First-principles data

Hf3Nb4C2N5 in P1 / GAM / mean density of states in a window of roughly ±0.4 eV centred on E_F: 0.343 states/eV per atom
RhYZn, thin film exposing the (10-10) face, ~12 Å thick, indexed on the ordered crystal's axes, outermost Rh replaced by Pd / HISS+SOC / computed band gap: 0.00 eV
ZrSc3N4 in Pm-3m, C substituting for N (next to 6 Sc), 1 in 16 / LDA (remark: doubtful) / mean density of states in a window of roughly ±0.4 eV centred on E_F: 0.144 states/eV per atom
InCrO3 in Pnma, (100) surface, 5.4 Å film / HISS (remark: not the ground state) / net magnetic moment μ: 0.60 μB/atom
ordered Ba0.5Sr0.5Cl2(11-20) surface in R-3m, t_film = 10.0 Å / r2SCAN / conduction band minimum below the vacuum level: 1.05 eV
CaInZn in P31m, Ag at the Zn position, 1 of 9 replaced / BEEF-vdW / mean density of states in a window of roughly ±0.4 eV centred on E_F: 0.604 states/eV per atom
silicon dioxide in P2_12_12_1, Au at the Si position (site 2 of 2), 1 of 16 replaced / PBEsol / substitution energy E_sub: 11.59 eV
YScRhNi in F-43m, Nb substituting for Sc, 1 in 8 / mBEEF / mean density of states in a window of roughly ±0.4 eV centred on E_F: 0.641 states/eV per atom